Simulation summary

## GdScCl6 in C2
DFT-HSE06 results
computed minimum vertical gap between the valence and conduction bands: 5.32 eV

## Li2In2Te3Se in C2
DFT-HSE06 results
computed minimum vertical gap between the valence and conduction bands: 2.25 eV
bandgap calculated with spin–orbit coupling (SOC): 2.04 eV
computed lowest direct bandgap including spin-orbit interaction: 2.04 eV

## wollastonite-type CaGeO₃
DFT-HSE06 results
computed minimum vertical gap between the valence and conduction bands: 5.56 eV
bandgap calculated with spin–orbit coupling (SOC): 5.42 eV

## double perovskite Ba₂CaTeO₆
GW (G0W0@r2SCAN) results
computed minimum vertical gap between the valence and conduction bands: 5.99 eV
quasiparticle residue at the top of the valence band: 0.78
QP renormalization factor Z_CBM: 0.83
bandgap calculated with spin–orbit coupling (SOC): 5.99 eV
computed lowest direct bandgap including spin-orbit interaction: 5.99 eV

## C10H7F3O3 in P-1
DFT-HSE06 results
computed minimum vertical gap between the valence and conduction bands: 3.77 eV
bandgap calculated with spin–orbit coupling (SOC): 3.77 eV

## BiCr2TaO8 in Cmmm
DFT-HSE06 results
computed minimum vertical gap between the valence and conduction bands: 1.32 eV
bandgap calculated with spin–orbit coupling (SOC): 1.36 eV

## trigonal Gd₂H₂Br₃Cl in No. 156
DFT-HSE06 results
computed minimum vertical gap between the valence and conduction bands: 4.77 eV

## monoclinic RuAsTe in No. 4
DFT-HSE06 results
computed minimum vertical gap between the valence and conduction bands: 1.62 eV
bandgap calculated with spin–orbit coupling (SOC): 1.48 eV
computed lowest direct bandgap including spin-orbit interaction: 1.60 eV

## C26H38CuN4O8 in P1
DFT-HSE06 results
computed minimum vertical gap between the valence and conduction bands: 4.62 eV

## BaGa2UCl8 in Pmmm
DFT-HSE06 results
computed minimum vertical gap between the valence and conduction bands: 2.07 eV

## monoclinic C₆H₁₆AuBF₄N₄ in No. 15
r2SCAN+rVV10 results
computed minimum vertical gap between the valence and conduction bands: 2.24 eV
bandgap calculated with spin–orbit coupling (SOC): 2.11 eV

## CeZnAsO in P4/nmm
DFT-HSE06 results
computed minimum vertical gap between the valence and conduction bands: 1.25 eV

## tetragonal CmMnAsO in No. 129
DFT-HSE06 results
computed minimum vertical gap between the valence and conduction bands: 1.56 eV
bandgap calculated with spin–orbit coupling (SOC): 1.41 eV

## orthorhombic As₂Se₃ in No. 62
DFT-HSE06 results
computed minimum vertical gap between the valence and conduction bands: 1.35 eV
bandgap calculated with spin–orbit coupling (SOC): 1.26 eV
expt.: As2Se3 (amorphous): optical gap 1.75 eV (approximate); As2Se3 (phase not stated): smallest direct gap 2.0 eV (single crystal, 300 K, optical absorption)

## Tl2PdBr3Cl in Amm2
DFT-HSE06 results
computed minimum vertical gap between the valence and conduction bands: 2.18 eV
bandgap calculated with spin–orbit coupling (SOC): 1.48 eV
computed lowest direct bandgap including spin-orbit interaction: 2.10 eV

## triclinic C₁₀H₁₄N₂O₄ in No. 2
DFT-HSE06 results
computed minimum vertical gap between the valence and conduction bands: 2.18 eV
bandgap calculated with spin–orbit coupling (SOC): 2.10 eV